First-principles data

At the r2SCAN level, Sc5IrGa2 [I4/mmm] (at the lattice parameters of Ti5IrGa2) shows a mean distance to the nearest neighbour of 2.697 Å and a mean distance from the Sc site to its 14 nearest neighbours of 2.903 Å.

At the r2SCAN level, Nb3Ru5Ir4 [Pmmm] (on the lattice of Nb3Ru5Co4) shows a mean distance to the nearest neighbour of 2.649 Å and a mean distance from the Ir site to its 12 nearest neighbours of 2.662 Å.